First-principles data

Within r²SCAN, an extra O atom in amorphous Ir45Ta55 (in one cell, at the highest saddle of the easiest endless path, with nearby atoms Ta 1.96, Ta 2.00, Ta 2.01, Ir 2.19 Å away, without zero-point energy) (remark: not checked against measurements; for H in metallic glasses such barriers are mostly above the measured ones; a learned potential made the glass) is found to have a permeation activation energy (per atom, referenced to gas-phase triplet O2) of -1.53 eV and an activation energy for diffusion Q_d of 2.49 eV.

Within RPBE on rescaled r²SCAN geometries, an additional H atom in a-Pd78Cu6Si16 (in one cell, at the highest saddle of the easiest endless path, with nearby atoms Cu 1.67, Pd 1.70, Pd 1.76 Å away, without zero-point energy) (remark: the same calculation in r2SCAN missed its lab check on diffusion barriers; for H in metallic glasses such barriers are mostly above the measured ones; a learned potential made the glass) is found to have an E_a for permeation from H2(g) per atom of 0.25 eV and an activation energy for diffusion Q_d of 0.31 eV.